Computed values

orthorhombic ordered In<sub>0.5</sub>Al<sub>0.5</sub>N in Pmc2<sub>1</sub>, no. 26 by r2SCAN meta-GGA => magnetic moment per atom 0.00 Bohr magnetons per atom